First-principles data

r²SCAN predicts that Na2S (Pnma) has a calculated direct band gap of 2.978 eV.
GGA-PBE predicts that YAl$_2$N$_3$ (P$\bar{3}$m1, trigonal) has a calculated direct band gap of 1.472 eV.